Relaxed structures from a DFT study of these cases:
- an O vacancy with added NH near the interface of amorphous HfO2 on monolayer WSe2
- an O vacancy near the interface of amorphous HfO2 on monolayer WSe2

They can include metastable forms and reference structures, such as a clean host or a free molecule. Learned potentials proposed many of the starting structures, and made any amorphous part.

A periodic cell (H9Hf50NO103Se32W16, charge -2), relaxed in r2SCAN+rVV10:
211
Lattice="13.1978 0 0 0 11.4296 0 0 0 20.1295" pbc="T T T"
Se 8.676 0.641 1.536
Se 6.995 3.49 1.531
Se 10.338 3.487 1.544
Se 8.662 6.377 1.514
Se 10.33 9.224 1.549
Se 2.037 0.63 1.617
Se 11.976 0.646 1.581
Se 5.334 0.663 1.598
Se 0.406 3.489 1.577
Se 3.67 3.466 1.599
Se 11.975 6.343 1.556
Se 2.039 6.365 1.588
Se 5.308 6.357 1.554
Se 0.413 9.219 1.577
Se 7.021 9.244 1.552
Se 3.668 9.256 1.606
W 8.669 2.55 3.194
W 11.953 2.547 3.248
W 5.356 2.572 3.246
W 0.393 5.397 3.242
W 3.673 5.389 3.232
W 7.016 5.411 3.175
W 10.303 5.405 3.196
W 11.963 8.247 3.221
W 5.348 8.289 3.199
W 8.665 8.266 3.197
W 7.029 11.141 3.221
W 10.313 11.126 3.224
W 2.033 2.533 3.274
W 2.049 8.267 3.261
W 0.397 11.109 3.276
W 3.696 11.13 3.284
Se 5.357 6.361 4.819
Se 11.937 0.645 4.926
Se 5.393 0.671 4.922
Se 8.671 0.662 4.888
Se 0.382 3.509 4.928
Se 3.687 3.5 4.917
Se 7.045 3.529 4.856
Se 10.286 3.517 4.883
Se 11.93 6.348 4.899
Se 2.032 6.352 4.904
Se 8.65 6.36 4.86
Se 0.389 9.194 4.93
Se 3.721 9.204 4.925
Se 7.017 9.218 4.871
Se 10.308 9.201 4.866
Se 2.04 0.633 4.958
H 5.731 6.708 7.029
O 5.456 3.426 7.261
H 2.613 5.542 7.459
H 9.593 9.674 7.458
H 0.311 0.331 7.598
O 3.42 6.025 7.69
O 0.055 10.829 7.73
O 0.908 2.064 7.785
O 10.99 2.55 7.807
O 5.973 6.35 7.892
H 10.036 10.132 7.867
Hf 5.981 1.695 8.125
O 8.386 7.604 8.104
O 3.962 0.92 8.232
O 2.788 9.381 8.153
N 7.975 1.335 8.403
O 13.154 5.043 8.454
O 1.048 7.655 8.559
Hf 12.677 3.18 8.665
Hf 4.975 4.689 8.704
O 11.935 8.576 8.89
Hf 2.387 1.874 9.069
O 3.145 3.785 9.125
O 10.707 6.323 9.053
Hf 3.015 7.531 9.095
Hf 0.611 9.615 9.135
O 5.952 11.153 9.05
Hf 9.821 1.988 9.24
Hf 9.941 8.193 9.25
O 4.956 8.533 9.342
Hf 4.023 10.467 9.295
Hf 6.92 7.448 9.406
O 8.809 3.752 9.636
Hf 12.731 6.673 9.564
O 5.762 2.909 9.731
O 9.882 11.25 9.768
O 2.057 11.394 9.799
O 8.13 9.228 9.93
Hf 7.799 11.257 9.867
O 6.49 5.458 10.147
O 4.04 6.008 10.223
O 11.74 1.401 10.285
O 0.864 2.924 10.26
O 11.428 3.761 10.375
Hf 9.957 5.182 10.625
O 1.611 6.236 10.637
O 2.267 9.041 10.601
O 8.805 7.011 10.769
O 13.044 10.602 10.938
Hf 7.289 3.326 10.99
Hf 2.366 4.37 10.993
O 8.349 1.446 11.146
O 3.173 2.076 11.114
O 13.131 8.068 11.173
O 10.491 8.993 11.222
Hf 11.149 11.144 11.343
O 11.584 6.118 11.44
O 4.226 10.766 11.385
O 6.389 7.844 11.591
O 7.021 10.505 11.72
Hf 12.622 2.683 11.806
Hf 1.694 11.032 11.832
Hf 5.243 6.082 11.852
Hf 8.441 8.77 12.044
O 8.88 4.297 12.139
Hf 1.719 7.755 12.116
O 6.265 1.954 12.338
Hf 4.375 1.289 12.432
O 0.885 4.256 12.404
O 3.78 4.66 12.383
O 6.361 4.479 12.5
O 3.808 7.802 12.461
Hf 11.685 7.717 12.632
Hf 5.278 9.375 12.575
O 0.754 1.262 12.676
O 11.258 1.265 12.768
O 9.365 10.697 12.885
Hf 7.62 0.541 13.11
O 1.36 9.522 13.163
O 2.936 0.181 13.387
O 11.772 3.741 13.366
O 9.743 8.098 13.53
O 0.445 7.131 13.608
O 5.59 11.313 13.629
O 7.149 8.953 13.72
O 11.911 9.579 13.68
O 8.549 2.25 13.858
Hf 7.855 4.231 13.911
O 3.674 2.488 13.998
O 5.231 6.313 14.046
Hf 0.025 5.079 14.121
O 7.995 6.238 14.078
O 11.443 6.243 14.163
Hf 10.527 2.411 14.259
Hf 4.276 4.373 14.403
Hf 1.861 1.55 14.46
O 2.678 5.607 14.589
O 4.792 9.006 14.616
Hf 10.221 10.042 14.761
O 0.688 3.16 14.853
O 6.231 3.887 15.063
Hf 9.753 6.522 15.149
Hf 6.635 7.532 15.051
Hf 0.334 9.418 15.053
O 7.701 11.343 15.12
O 9.608 4.287 15.158
Hf 3.495 7.307 15.234
O 10.206 0.661 15.332
Hf 5.634 10.731 15.545
O 1.199 11.258 15.456
O 2.063 8.617 15.777
O 10.139 8.378 15.955
O 11.507 2.608 16.109
O 11.91 10.31 16.057
O 13.145 5.212 16.159
O 7.936 6.846 16.427
O 5.187 7.113 16.391
O 2.28 2.093 16.488
O 4.217 3.999 16.531
O 6.061 1.157 16.619
O 6.675 9.344 16.592
O 12.9 8.026 16.82
O 4.011 11.078 16.804
Hf 8.31 0.796 16.917
O 8.128 2.879 16.88
Hf 0.239 3.242 16.898
Hf 6.187 3.398 17.05
O 10.197 5.872 17.111
O 2.947 6.599 17.069
Hf 11.396 0.593 17.155
O 9.596 10.631 17.239
Hf 10.093 3.748 17.254
Hf 1.942 0.163 17.406
O 0.084 1.207 17.615
Hf 1.685 8.021 17.822
Hf 10.803 8.94 17.796
Hf 12.371 6.152 17.899
O 9.97 1.718 18.003
O 6.445 5.141 18.04
Hf 3.212 3.128 18.082
O 11.898 4.127 18.171
Hf 4.738 6.485 18.207
Hf 8.164 6.438 18.302
O 1.392 9.965 18.323
Hf 5.085 0.509 18.4
O 1.42 3.789 18.376
O 7.295 0.076 18.521
Hf 7.097 9.444 18.529
O 8.871 8.368 18.607
O 5.228 2.584 18.653
O 11.752 10.567 18.727
O 3.116 1.137 18.79
O 9.001 4.582 18.926
O 0.808 6.631 18.879
O 6.456 7.51 18.891
O 11.299 7.454 18.945
O 3.611 8.096 18.921
H 12.7 10.436 18.92
O 3.626 4.987 19.142
H 4.122 8.927 19.137
H 2.703 5.302 19.222
O 5.271 10.099 19.157
H 8.453 3.986 19.454

A periodic cell (H9Hf50NO103Se32W16), relaxed in HSE06+D3(BJ):
211
Lattice="13.1978 0 0 0 11.4296 0 0 0 20.1295" pbc="T T T"
Se 8.668 0.665 1.544
Se 6.982 3.519 1.535
Se 10.332 3.515 1.546
Se 8.654 6.403 1.538
Se 2.028 0.653 1.617
Se 5.32 0.688 1.603
Se 11.968 0.668 1.581
Se 0.396 3.517 1.579
Se 3.66 3.496 1.604
Se 2.028 6.39 1.599
Se 5.296 6.383 1.565
Se 11.966 6.377 1.569
Se 0.4 9.24 1.593
Se 10.322 9.247 1.564
Se 3.655 9.28 1.614
Se 7.011 9.264 1.564
W 5.345 2.598 3.232
W 8.659 2.583 3.179
W 11.943 2.57 3.234
W 0.381 5.422 3.236
W 3.667 5.416 3.227
W 6.996 5.433 3.171
W 10.304 5.426 3.191
W 5.336 8.313 3.196
W 8.658 8.303 3.2
W 11.947 8.277 3.229
W 10.311 11.148 3.217
W 7.012 11.164 3.209
W 2.022 2.558 3.258
W 2.04 8.293 3.258
W 0.388 11.136 3.265
W 3.685 11.155 3.274
Se 8.662 0.689 4.841
Se 7.034 3.549 4.831
Se 5.347 6.391 4.809
Se 8.642 6.38 4.823
Se 7 9.249 4.849
Se 2.03 0.662 4.928
Se 5.381 0.7 4.894
Se 11.931 0.672 4.899
Se 0.373 3.53 4.9
Se 3.672 3.522 4.885
Se 10.28 3.537 4.859
Se 2.021 6.372 4.882
Se 11.923 6.372 4.883
Se 0.381 9.224 4.91
Se 3.71 9.233 4.903
Se 10.294 9.241 4.874
H 5.829 6.656 7.049
H 2.831 5.728 7.149
O 5.389 3.449 7.248
H 8.495 7.03 7.331
H 8.387 0.927 7.381
H 0.365 0.361 7.545
O 3.532 6.099 7.693
O 0.139 10.863 7.706
O 0.946 2.107 7.774
O 11.002 2.515 7.833
O 6.138 6.308 7.894
O 8.402 7.72 7.996
Hf 5.907 1.739 8.064
O 3.984 0.952 8.244
O 2.817 9.394 8.19
N 8.046 1.31 8.265
O 13.103 5.066 8.478
Hf 12.696 3.195 8.624
O 1.045 7.68 8.56
Hf 4.983 4.718 8.726
O 11.938 8.639 8.918
O 10.681 6.399 9.036
O 5.995 11.188 8.986
Hf 2.389 1.899 9.086
Hf 3.001 7.538 9.107
Hf 0.655 9.658 9.112
O 3.169 3.809 9.166
Hf 9.921 2.028 9.348
Hf 10.008 8.261 9.321
O 5.016 8.552 9.312
Hf 4.061 10.49 9.291
Hf 6.824 7.481 9.482
O 8.783 3.754 9.615
Hf 12.737 6.703 9.564
O 5.833 2.897 9.67
O 9.881 11.182 9.745
O 8.102 9.191 9.845
Hf 7.814 11.219 9.849
O 2.097 11.408 9.816
O 0.835 2.916 10.241
O 6.492 5.457 10.193
O 4.119 6.103 10.192
O 11.732 1.34 10.307
O 11.325 3.664 10.333
Hf 9.929 5.188 10.596
O 1.657 6.231 10.62
O 2.262 9.039 10.621
O 8.792 7.035 10.723
O 13.055 10.575 10.925
O 8.338 1.464 11.004
Hf 7.288 3.353 11.015
Hf 2.339 4.342 11.026
O 3.186 2.119 11.119
O 13.129 8.019 11.2
O 10.489 8.968 11.233
O 11.567 6.084 11.398
O 4.28 10.761 11.36
Hf 11.161 11.099 11.356
O 6.384 7.845 11.571
O 7.076 10.491 11.694
Hf 12.621 2.627 11.815
Hf 1.688 10.987 11.843
Hf 5.225 6.075 11.899
O 8.833 4.362 12.108
Hf 1.725 7.73 12.13
Hf 8.45 8.752 12.073
O 6.284 1.907 12.289
Hf 4.382 1.28 12.421
O 0.86 4.207 12.4
O 3.752 4.705 12.381
O 6.314 4.441 12.542
O 3.823 7.809 12.472
Hf 5.28 9.369 12.605
O 0.754 1.233 12.664
Hf 11.703 7.652 12.665
O 11.262 1.22 12.768
O 9.371 10.667 12.889
Hf 7.625 0.518 13.121
O 1.363 9.481 13.176
O 11.753 3.695 13.337
O 2.939 0.173 13.354
O 9.741 8.068 13.528
O 0.446 7.034 13.572
O 5.594 11.294 13.616
O 7.145 8.928 13.698
O 11.927 9.506 13.693
O 8.566 2.25 13.757
Hf 7.857 4.227 13.929
O 3.685 2.481 13.976
Hf 13.191 5.024 14.128
O 7.988 6.223 14.116
O 5.246 6.317 14.065
O 11.425 6.194 14.153
Hf 10.523 2.383 14.266
Hf 4.311 4.353 14.42
Hf 1.871 1.542 14.462
O 2.734 5.584 14.625
O 4.811 9.002 14.632
O 0.66 3.113 14.847
Hf 10.254 10.019 14.783
O 6.261 3.872 15.086
O 9.599 4.247 15.147
Hf 6.64 7.543 15.09
Hf 0.352 9.414 15.084
O 7.673 11.373 15.107
Hf 9.748 6.496 15.175
O 10.201 0.642 15.316
Hf 3.514 7.287 15.268
O 1.231 11.249 15.453
Hf 5.623 10.744 15.563
O 2.072 8.592 15.781
O 10.19 8.347 15.957
O 11.932 10.323 16.035
O 11.49 2.587 16.118
O 13.135 5.179 16.148
O 7.959 6.882 16.448
O 5.205 7.106 16.418
O 2.283 2.084 16.477
O 4.244 3.962 16.525
O 6.67 9.369 16.603
O 6.074 1.139 16.655
O 12.927 8.014 16.818
O 4.019 11.086 16.82
Hf 8.303 0.773 16.939
O 8.134 2.85 16.884
Hf 0.232 3.22 16.908
Hf 6.204 3.395 17.08
O 10.182 5.826 17.103
O 2.969 6.605 17.098
Hf 11.393 0.575 17.152
O 9.605 10.603 17.18
Hf 10.091 3.718 17.28
Hf 1.948 0.165 17.415
O 0.08 1.193 17.604
Hf 1.69 8.018 17.838
Hf 10.77 8.918 17.822
Hf 12.383 6.139 17.892
O 9.962 1.68 18.006
O 6.458 5.148 18.041
Hf 3.218 3.123 18.079
O 11.901 4.111 18.167
Hf 4.743 6.49 18.242
Hf 8.167 6.434 18.323
O 1.388 9.963 18.307
Hf 5.089 0.509 18.427
O 1.427 3.777 18.361
O 7.311 0.053 18.546
O 8.862 8.377 18.627
Hf 7.073 9.435 18.558
O 5.231 2.582 18.663
O 11.745 10.543 18.713
O 3.121 1.142 18.788
O 8.995 4.575 18.941
O 0.8 6.629 18.879
O 11.273 7.41 18.924
O 6.466 7.497 18.92
H 12.691 10.41 18.895
O 3.613 8.093 18.95
O 3.636 4.973 19.143
H 2.718 5.285 19.231
H 4.114 8.921 19.166
O 5.265 10.099 19.175
H 8.471 3.998 19.504

A periodic cell (H9Hf50NO103Se32W16, charge -1, net moment 1 μB), relaxed in HSE06+D3(BJ):
211
Lattice="13.1978 0 0 0 11.4296 0 0 0 20.1295" pbc="T T T"
Se 2.018 0.673 1.647
Se 5.322 0.704 1.634
Se 8.665 0.684 1.584
Se 11.954 0.688 1.626
Se 0.388 3.538 1.612
Se 3.656 3.513 1.629
Se 6.98 3.536 1.566
Se 10.324 3.536 1.585
Se 2.019 6.412 1.621
Se 5.293 6.405 1.59
Se 8.651 6.427 1.575
Se 11.958 6.405 1.606
Se 0.387 9.262 1.631
Se 3.651 9.299 1.636
Se 7.013 9.284 1.601
Se 10.313 9.272 1.622
W 8.651 2.599 3.219
W 3.657 5.436 3.249
W 10.298 5.448 3.228
W 6.991 5.451 3.2
W 5.33 8.335 3.223
W 7.012 11.185 3.25
W 2.019 2.58 3.287
W 5.34 2.617 3.262
W 11.939 2.593 3.273
W 0.378 5.445 3.267
W 2.035 8.312 3.285
W 8.646 8.319 3.251
W 11.946 8.296 3.278
W 0.382 11.157 3.304
W 3.679 11.174 3.3
W 10.296 11.181 3.272
Se 5.334 6.409 4.828
Se 5.37 0.719 4.922
Se 8.645 0.72 4.906
Se 11.931 0.701 4.944
Se 3.671 3.546 4.915
Se 0.375 3.553 4.933
Se 7.022 3.571 4.865
Se 10.271 3.558 4.895
Se 2.021 6.395 4.912
Se 8.631 6.387 4.861
Se 11.923 6.383 4.924
Se 0.389 9.246 4.949
Se 3.704 9.254 4.93
Se 6.983 9.27 4.892
Se 10.286 9.263 4.918
Se 2.03 0.685 4.959
H 5.695 6.676 7.053
H 10.144 9.192 7.101
O 5.418 3.412 7.257
H 2.671 5.586 7.378
H 8.465 6.831 7.389
H 0.328 0.351 7.597
O 3.452 6.05 7.697
O 0.111 10.844 7.727
O 0.891 2.084 7.795
O 10.979 2.604 7.779
O 6.03 6.314 7.88
O 8.36 7.551 8.016
Hf 5.945 1.683 8.105
O 2.782 9.367 8.187
O 3.94 0.913 8.261
N 7.935 1.296 8.347
O 13.139 5.076 8.431
O 1.033 7.666 8.569
Hf 12.659 3.221 8.654
Hf 4.968 4.672 8.71
O 11.952 8.613 8.928
O 10.681 6.391 9.012
O 5.932 11.122 9.005
Hf 2.361 1.884 9.08
Hf 9.777 1.94 9.138
O 3.134 3.786 9.127
Hf 2.982 7.507 9.122
Hf 0.63 9.633 9.136
Hf 9.996 8.273 9.253
O 4.95 8.489 9.335
Hf 4.005 10.471 9.306
Hf 6.799 7.456 9.467
O 8.836 3.71 9.613
Hf 12.726 6.678 9.57
O 5.794 2.924 9.706
O 9.861 11.146 9.657
O 8.073 9.158 9.777
Hf 7.785 11.206 9.794
O 2.058 11.4 9.845
O 6.475 5.484 10.157
O 4.04 5.989 10.232
O 11.623 1.433 10.257
O 0.847 2.911 10.255
O 11.494 3.844 10.378
Hf 9.944 5.193 10.588
O 1.62 6.239 10.632
O 2.259 9.046 10.622
O 8.791 7.028 10.729
O 12.988 10.63 10.929
Hf 7.324 3.258 10.986
Hf 2.364 4.35 11.009
O 8.39 1.386 11.079
O 3.186 2.119 11.118
O 13.131 8.06 11.191
O 10.462 9 11.199
Hf 11.086 11.172 11.297
O 11.526 6.168 11.406
O 4.295 10.752 11.368
O 6.369 7.821 11.567
O 7.088 10.448 11.682
Hf 12.595 2.691 11.793
Hf 5.232 6.034 11.879
Hf 1.616 11.025 11.858
Hf 8.453 8.734 12.032
O 8.858 4.32 12.091
Hf 1.719 7.749 12.129
O 6.286 1.869 12.26
Hf 4.377 1.261 12.405
O 0.871 4.244 12.398
O 3.763 4.662 12.406
O 6.347 4.408 12.486
O 3.809 7.793 12.478
Hf 5.287 9.354 12.584
O 0.735 1.266 12.688
O 11.25 1.269 12.742
Hf 11.699 7.704 12.657
O 9.391 10.68 12.883
Hf 7.643 0.499 13.084
O 1.338 9.503 13.179
O 2.92 0.176 13.344
O 11.77 3.724 13.364
O 9.741 8.086 13.519
O 0.452 7.07 13.585
O 5.607 11.279 13.607
O 7.152 8.912 13.686
O 11.922 9.528 13.725
O 8.553 2.242 13.783
Hf 7.857 4.221 13.892
O 3.699 2.459 13.991
O 5.252 6.289 14.048
Hf 0.016 5.051 14.127
O 7.998 6.218 14.085
O 11.441 6.225 14.153
Hf 10.523 2.396 14.253
Hf 4.294 4.344 14.424
Hf 1.873 1.55 14.457
O 2.722 5.586 14.629
O 4.819 8.988 14.623
Hf 10.236 10.028 14.776
O 0.694 3.146 14.861
O 6.256 3.872 15.067
O 9.601 4.257 15.138
Hf 6.641 7.523 15.056
Hf 0.346 9.418 15.088
O 7.704 11.341 15.097
Hf 9.755 6.501 15.151
O 10.222 0.654 15.316
Hf 3.515 7.291 15.251
Hf 5.645 10.733 15.543
O 1.227 11.256 15.458
O 2.072 8.592 15.78
O 10.177 8.352 15.951
O 11.504 2.6 16.113
O 11.923 10.311 16.067
O 13.142 5.197 16.159
O 7.957 6.871 16.423
O 5.207 7.094 16.397
O 2.293 2.084 16.486
O 4.245 3.967 16.533
O 6.09 1.138 16.627
O 6.674 9.357 16.599
O 12.923 8.023 16.83
O 4.034 11.083 16.808
Hf 8.314 0.777 16.914
O 8.142 2.858 16.88
Hf 0.243 3.235 16.907
Hf 11.402 0.587 17.15
Hf 6.21 3.395 17.058
O 10.184 5.837 17.097
O 2.975 6.61 17.094
O 9.609 10.612 17.185
Hf 10.098 3.726 17.265
Hf 1.955 0.167 17.411
O 0.089 1.201 17.608
Hf 1.699 8.018 17.837
Hf 10.799 8.932 17.798
Hf 12.383 6.147 17.898
O 9.969 1.692 17.998
O 6.467 5.144 18.027
Hf 3.228 3.118 18.084
O 11.904 4.121 18.169
Hf 4.755 6.488 18.223
Hf 8.181 6.438 18.295
O 1.405 9.963 18.311
Hf 5.104 0.501 18.403
O 1.438 3.777 18.371
O 7.318 0.055 18.525
Hf 7.09 9.434 18.54
O 5.247 2.572 18.648
O 8.872 8.375 18.612
O 11.74 10.562 18.731
O 3.136 1.134 18.789
O 9.007 4.587 18.94
O 0.806 6.633 18.882
O 11.28 7.428 18.924
O 6.475 7.496 18.908
H 12.683 10.433 18.921
O 3.626 8.089 18.952
O 3.655 4.973 19.146
H 2.736 5.285 19.236
H 4.127 8.915 19.171
O 5.285 10.104 19.182
H 8.47 4.007 19.487

A periodic cell (H9Hf50NO103Se32W16, charge -2), relaxed in HSE06+D3(BJ):
211
Lattice="13.1978 0 0 0 11.4296 0 0 0 20.1295" pbc="T T T"
Se 7.011 3.524 1.546
Se 8.679 6.413 1.54
Se 2.056 0.665 1.623
Se 5.352 0.696 1.613
Se 8.692 0.675 1.551
Se 11.991 0.679 1.589
Se 0.423 3.525 1.585
Se 3.69 3.503 1.611
Se 10.355 3.52 1.554
Se 2.057 6.4 1.597
Se 5.325 6.392 1.57
Se 11.992 6.383 1.567
Se 0.43 9.254 1.591
Se 3.686 9.29 1.617
Se 7.041 9.277 1.571
Se 10.345 9.262 1.559
W 5.373 2.606 3.243
W 8.685 2.585 3.193
W 11.971 2.58 3.241
W 0.411 5.434 3.236
W 3.691 5.426 3.231
W 7.025 5.442 3.177
W 10.329 5.435 3.192
W 5.365 8.323 3.2
W 8.69 8.313 3.203
W 11.972 8.289 3.219
W 7.045 11.175 3.222
W 10.331 11.157 3.223
W 2.051 2.569 3.265
W 2.067 8.301 3.257
W 0.415 11.146 3.269
W 3.712 11.164 3.279
Se 7.06 3.56 4.845
Se 5.372 6.399 4.811
Se 8.672 6.391 4.829
Se 2.056 0.671 4.935
Se 5.407 0.705 4.901
Se 8.69 0.696 4.874
Se 11.955 0.679 4.906
Se 0.402 3.543 4.906
Se 3.702 3.535 4.895
Se 10.306 3.548 4.865
Se 2.05 6.386 4.887
Se 11.951 6.386 4.881
Se 0.404 9.231 4.909
Se 3.736 9.24 4.907
Se 10.328 9.249 4.872
Se 7.034 9.255 4.859
H 5.621 6.704 7.08
O 5.428 3.419 7.259
H 2.611 5.578 7.429
H 8.454 6.629 7.509
H 0.345 0.367 7.58
O 3.411 6.039 7.704
H 9.757 9.444 7.656
O 0.146 10.854 7.697
O 0.887 2.099 7.801
O 10.973 2.594 7.807
O 5.957 6.329 7.899
Hf 5.958 1.688 8.11
O 8.339 7.363 8.113
O 2.778 9.376 8.187
O 3.939 0.927 8.261
N 7.944 1.321 8.377
O 13.128 5.086 8.444
O 1.042 7.662 8.576
Hf 12.651 3.234 8.666
Hf 4.944 4.666 8.713
O 11.991 8.62 8.938
O 10.682 6.411 9.009
O 5.938 11.12 8.977
Hf 2.357 1.886 9.084
O 3.115 3.793 9.135
Hf 2.981 7.514 9.13
Hf 0.635 9.64 9.114
Hf 9.786 1.964 9.197
Hf 9.995 8.359 9.155
O 4.934 8.505 9.344
Hf 4.013 10.475 9.298
Hf 6.791 7.432 9.491
O 8.809 3.736 9.615
Hf 12.697 6.704 9.573
O 5.763 2.912 9.715
O 8.048 9.133 9.796
Hf 7.796 11.195 9.781
O 9.854 11.196 9.756
O 2.063 11.405 9.841
O 6.454 5.453 10.166
O 4.035 6.003 10.238
O 11.646 1.424 10.299
O 0.835 2.923 10.265
O 11.446 3.823 10.375
Hf 9.91 5.241 10.57
O 2.248 9.048 10.633
O 1.618 6.245 10.651
O 8.732 6.995 10.821
O 13.002 10.619 10.925
Hf 7.299 3.28 10.984
Hf 2.341 4.357 11.016
O 8.344 1.409 11.097
O 3.172 2.121 11.123
O 13.113 8.052 11.214
O 10.451 9.013 11.204
Hf 11.099 11.152 11.342
O 11.515 6.152 11.415
O 4.294 10.761 11.363
O 6.324 7.819 11.577
O 7.086 10.456 11.676
Hf 12.573 2.693 11.796
Hf 1.615 11.021 11.847
Hf 5.213 6.036 11.889
Hf 8.452 8.72 12.013
O 8.844 4.308 12.095
Hf 1.7 7.749 12.138
O 6.266 1.9 12.296
Hf 4.368 1.264 12.404
O 0.853 4.255 12.407
O 3.746 4.661 12.409
O 6.329 4.424 12.507
O 3.782 7.796 12.516
Hf 11.672 7.705 12.647
Hf 5.278 9.358 12.584
O 0.731 1.268 12.683
O 11.255 1.264 12.78
O 9.392 10.703 12.902
Hf 7.634 0.511 13.07
O 1.326 9.511 13.184
O 2.916 0.175 13.344
O 11.75 3.728 13.373
O 9.732 8.103 13.535
O 0.439 7.081 13.609
O 5.602 11.281 13.605
O 7.142 8.913 13.679
O 11.911 9.543 13.71
O 8.55 2.241 13.809
Hf 7.86 4.224 13.887
O 3.688 2.46 13.993
Hf 13.192 5.055 14.127
O 7.996 6.221 14.093
O 5.246 6.295 14.055
O 11.425 6.231 14.157
Hf 10.515 2.395 14.269
Hf 1.861 1.551 14.446
Hf 4.299 4.34 14.421
O 2.729 5.58 14.636
O 4.818 8.996 14.628
Hf 10.227 10.032 14.767
O 0.682 3.147 14.86
O 6.259 3.876 15.073
Hf 6.639 7.53 15.053
Hf 0.338 9.417 15.075
O 7.698 11.339 15.099
O 9.596 4.263 15.154
Hf 9.746 6.509 15.159
Hf 3.514 7.294 15.237
O 10.192 0.658 15.352
Hf 5.65 10.737 15.538
O 1.22 11.258 15.454
O 2.065 8.593 15.774
O 10.166 8.363 15.958
O 11.502 2.598 16.122
O 11.914 10.321 16.056
O 13.132 5.198 16.161
O 7.95 6.875 16.428
O 5.201 7.104 16.395
O 2.283 2.089 16.483
O 4.243 3.962 16.531
O 6.088 1.146 16.624
O 6.679 9.358 16.596
O 12.913 8.026 16.83
O 4.033 11.089 16.802
Hf 8.317 0.781 16.907
O 8.142 2.858 16.891
Hf 0.24 3.234 16.904
Hf 6.21 3.395 17.058
O 10.18 5.845 17.108
O 2.972 6.614 17.088
Hf 11.398 0.585 17.166
O 9.605 10.617 17.235
Hf 10.096 3.729 17.271
Hf 1.955 0.169 17.401
O 0.089 1.202 17.612
Hf 1.696 8.021 17.826
Hf 10.796 8.934 17.802
Hf 12.38 6.149 17.9
O 9.972 1.702 18.013
O 6.46 5.147 18.03
Hf 3.225 3.119 18.078
O 11.902 4.124 18.175
Hf 4.75 6.495 18.217
Hf 8.174 6.439 18.299
O 1.403 9.967 18.304
Hf 5.105 0.504 18.398
O 1.437 3.781 18.367
O 7.309 0.062 18.52
Hf 7.096 9.441 18.536
O 5.243 2.574 18.648
O 8.871 8.369 18.617
O 11.766 10.552 18.727
O 3.134 1.136 18.782
O 8.999 4.585 18.94
O 0.807 6.635 18.876
O 11.284 7.433 18.931
O 6.47 7.504 18.901
O 3.621 8.097 18.943
H 12.714 10.417 18.893
O 3.649 4.977 19.137
H 2.73 5.288 19.221
H 4.126 8.922 19.156
O 5.283 10.102 19.167
H 8.463 4.004 19.488
